Simulation summary

Crystal  Case  Method  Remark  Result
glassy InGaZnO4  O atom (bonded to 2 In, 1 Ga and 1 Zn; 3.10 Å from the defect) at interstitial H (charge +1; as a hydroxyl; nearest metals Zn at 2.2 Å, Zn at 2.4 Å, In at 2.5 Å, Ga at 2.7 Å and Ga at 2.8 Å)  r2SCAN meta-GGA  such values missed their lab check; a learned potential made the glass  ¹⁷O C_Q 2.65 MHz; EFG asymmetry parameter η 0.63
F-terminated α-quartz SiO2(0001) (9.7 F/nm²)  etch step (*O)SiF3 + CF2(g) → SiF3-CF2-*O (CF2 inserting into the Si-O back bond; once the site has reacted with 1 HF), 1.44 nm² supercell  transition-state theory on HSE06-D3(BJ)//r2SCAN+rVV10 with a CCSD(T) cluster correction  r2SCAN+rVV10 missed its lab check on barriers  log10 reaction rate (s⁻¹ per free site, from gas, 1 Torr, 25 °C) -25.5; log10 reaction rate (s⁻¹ per free site, from gas, 1 Torr, 250 °C) -14.5; log10 reaction rate (s⁻¹ per free site, from gas, 1 Torr, 600 °C) -8.4; log10 of the rate constant in s⁻¹ for reaction from the adsorbed state at 25 °C -17.8; log10 of the rate constant in s⁻¹ for reaction from the adsorbed state at 250 °C -5.9